[r²SCAN] Ga2Pt5Ni [Pbam]: zz component of the Ni electric-field-gradient tensor in its principal axis system = -2.27 ×10²¹ V/m², η of the EFG at Ni = 0.94, absolute value of the nuclear quadrupole coupling constant of nickel = 8.89 MHz, Ni NQR frequency ν_NQR (highest line) = 5.05 MHz, zz component of the Ga electric-field-gradient tensor in its principal axis system = 2.28 ×10²¹ V/m², η of the EFG at Ga = 0.50
[r²SCAN] Al2ZrHf2 [P4/mbm]: zz component of the Hf electric-field-gradient tensor in its principal axis system = -21.8 ×10²¹ V/m², η of the EFG at Hf = 0.13, absolute value of the nuclear quadrupole coupling constant of hafnium = 1778 MHz, Hf NQR frequency ν_NQR (highest line) = 380 MHz, zz component of the Zr electric-field-gradient tensor in its principal axis system = 3.05 ×10²¹ V/m², η of the EFG at Zr = 0.00
[r2SCAN+rVV10] DyTlTe2 [R-3m]: zz component of the Tl electric-field-gradient tensor in its principal axis system = -3.27 ×10²¹ V/m², η of the EFG at Tl = 0.00, zz component of the Te electric-field-gradient tensor in its principal axis system = 3.51 ×10²¹ V/m², η of the EFG at Te = 0.00
[r²SCAN] GaCuZr [P63/mmc]: zz component of the Zr electric-field-gradient tensor in its principal axis system = -9.57 ×10²¹ V/m², η of the EFG at Zr = 0.00, absolute value of the nuclear quadrupole coupling constant of zirconium = 40.7 MHz, Zr NQR frequency ν_NQR (highest line) = 12.2 MHz, zz component of the Cu electric-field-gradient tensor in its principal axis system = 2.61 ×10²¹ V/m², η of the EFG at Cu = 0.00
[r2SCAN+rVV10] BaAu2BiSb [P21/m]: zz component of the Ba electric-field-gradient tensor in its principal axis system = -2.39 ×10²¹ V/m², η of the EFG at Ba = 0.67, absolute value of the nuclear quadrupole coupling constant of barium = 13.6 MHz, Ba NQR frequency ν_NQR (highest line) = 7.30 MHz, zz component of the Bi electric-field-gradient tensor in its principal axis system = -14.1 ×10²¹ V/m², η of the EFG at Bi = 0.35
[r²SCAN] Mn2CrSbN [P4/mmm]: zz component of the N electric-field-gradient tensor in its principal axis system = -0.30 ×10²¹ V/m², η of the EFG at N = 0.00, absolute value of the nuclear quadrupole coupling constant of nitrogen = 0.146 MHz, N NQR frequency ν_NQR (highest line) = 0.110 MHz
[r2SCAN+rVV10] LaI2Cl [Cmcm]: zz component of the La electric-field-gradient tensor in its principal axis system = -7.32 ×10²¹ V/m², η of the EFG at La = 0.22, absolute value of the nuclear quadrupole coupling constant of lanthanum = 36.5 MHz, La NQR frequency ν_NQR (highest line) = 7.78 MHz, zz component of the I electric-field-gradient tensor in its principal axis system = 7.60 ×10²¹ V/m², η of the EFG at I = 0.94
[r²SCAN] TiNbIn [P63/mmc]: zz component of the Ti electric-field-gradient tensor in its principal axis system = 2.90 ×10²¹ V/m², η of the EFG at Ti = 0.00, absolute value of the nuclear quadrupole coupling constant of titanium = 17.3 MHz, Ti NQR frequency ν_NQR (highest line) = 3.71 MHz, zz component of the Nb electric-field-gradient tensor in its principal axis system = 0.96 ×10²¹ V/m², η of the EFG at Nb = 0.00
[r2SCAN+U] V2Zn2Cu3CsO10Cl [C2]: zz component of the Cl electric-field-gradient tensor in its principal axis system = -4.57 ×10²¹ V/m², η of the EFG at Cl = 0.14, absolute value of the nuclear quadrupole coupling constant of chlorine = 9.04 MHz, Cl NQR frequency ν_NQR (highest line) = 4.53 MHz
[r²SCAN] Rh4CuAl3 [Pmmm]: zz component of the Cu electric-field-gradient tensor in its principal axis system = 1.05 ×10²¹ V/m², η of the EFG at Cu = 0.20, absolute value of the nuclear quadrupole coupling constant of copper = 5.60 MHz, Cu NQR frequency ν_NQR (highest line) = 2.82 MHz
[r²SCAN] AlZnCuNb [Pmmm]: zz component of the Nb electric-field-gradient tensor in its principal axis system = 1.14 ×10²¹ V/m², η of the EFG at Nb = 0.46, absolute value of the nuclear quadrupole coupling constant of niobium = 8.85 MHz, Nb NQR frequency ν_NQR (highest line) = 1.45 MHz, zz component of the Cu electric-field-gradient tensor in its principal axis system = 4.80 ×10²¹ V/m², η of the EFG at Cu = 0.23
[r²SCAN] TbPtSn [Pnma]: zz component of the Sn electric-field-gradient tensor in its principal axis system = 10.9 ×10²¹ V/m², η of the EFG at Sn = 0.06